First-principles data

[DFT (r2SCAN)] amorphous phase of In-Ga-Zn-O with 3:1:2 cation stoichiometry, Zn atom (bonded to 4 O at 1.94 to 2.10 Å), no defects, quench #4 (remark: such values missed their lab check; a learned potential made the glass): ⁶⁷Zn NQCC (C_Q) = 16.2 MHz, asymmetry ηQ of the quadrupole coupling tensor = 0.75
[harmonic transition-state theory on rev-vdW-DF2] splitting of Ru(CO)4* into co-products Ru(CO)3* and CO* on the (0001) face of ruthenium (remark: this method missed its lab check on barriers; it probably has a faster way to split; an earlier saddle may be higher): decadic logarithm of the forward rate coefficient in s⁻¹ at 200 °C = 11.0, decadic logarithm of the forward rate coefficient in s⁻¹ at 300 °C = 11.5, decadic logarithm of the forward rate coefficient in s⁻¹ at 400 °C = 11.9, log10(k_rev/s⁻¹) at 300 °C, per site at unit coverages = 6.6, log10 of the probability of reaction per surface impingement from the gas at 300 °C = 0.0
[HSE06 on r²SCAN geometries] low-density amorphous InGaZnO4 (4.75 g/cm³), Ga atom (bonded to 4 O; 3.39 Å from the defect) at an O vacancy (charge +2; the missing O was bonded to 2 In and 1 Ga; nearest metals In at 1.9 Å, In at 2.5 Å, Ga at 2.7 Å, Ga at 3.4 Å and In at 3.8 Å) (remark: such values missed their lab check; a learned potential made the glass): C_Q (e²qQ/h) of ⁷¹Ga = -17.2 MHz
[harmonic transition-state theory on RPBE//rev-vdW-DF2] Mo(OH)* + H* → Mo* + H2O* on the silicon-terminated (110) surface of Mo5Si3 (remark: probably too high; only an estimate, as no saddle converged): common logarithm of the rate constant of the forward reaction in s⁻¹ per site, at 200 °C and unit coverages = -7.4, common logarithm of the rate constant of the forward reaction in s⁻¹ per site, at 300 °C and unit coverages = -3.7, common logarithm of the rate constant of the forward reaction in s⁻¹ per site, at 400 °C and unit coverages = -1.1, log10(k_rev/s⁻¹) at 300 °C, per site at unit coverages = 13.1
[transition-state theory on optB88-vdW//r²SCAN+rVV10] a-Si3N4 with an areal density of 4.3 per nm² for NH2 and 4.3 per nm² for NH, reaction [C6H5S]* + HfCp(NMe2)3 → NMe2* + [C6H5S]Hf(C5H5)(NMe2)2 (HfCp(NMe2)3 = (cyclopentadienyl)tris(dimethylamido)hafnium) at a full inhibitor layer of benzenethiol (bound by PhSH + NH2* → C6H5S* + NH3; 3.4 per nm²), less one molecule per cell,, in-plane cell area 1.16 nm², pressure of the gas 10 Pa (remark: not checked against measurements; from a constrained structure, not a true saddle; its edge-sharing tetrahedra may be unusually reactive; one patch of a glass that a learned potential made; the final products' energy is unknown; the slab has a lower form; with estimated vibrations): log10 of the net rate per site in s⁻¹ at 150 °C, ignoring competing reactions = -42.7, log10 of the net rate per site in s⁻¹ at 250 °C, ignoring competing reactions = -35.5, log10 of the net rate per site in s⁻¹ at 350 °C, ignoring competing reactions = -30.7
[ωB97X-D3(BJ)] gaseous In(allyl)Me2⁺, doublet, cation of: (allyl)dimethylindium: min. In-C distance (centre to ligand) = 2.092 angstrom, max. central atom-ligand distance d(In-C) = 2.881 angstrom, C–In–C valence angle = 162 °, smallest C-In-allyl angle = 98 degrees, largest C-In-allyl angle = 100 degrees
[DFT-PBEsol] TiO2 in the rutile structure with V on 2 of the Ti sites and N on 2 of the O sites in 8 formula units, lowest-energy config. found, stress σ = 0, s.g. P1 (remark: not checked against measurements): min. optical phonon freq. at Γ (24 atoms/cell, no NAC) = 77 cm-1, frequency of the hardest optical Γ mode in the 24-atom cell with no LO-TO correction = 978 cm-1
[rev-vdW-DF2] single Sn-for-Si substitution in the terminating Si plane of NbSi2(10-12) (remark: this method missed its lab check on pure metals): energy to substitute tin for silicon, with solid α-tin and solid silicon as reservoirs = -0.14 eV, segregation energy E_seg with respect to the same type of site at a depth of 4.1 Å (negative if this site is favoured) = -1.59 eV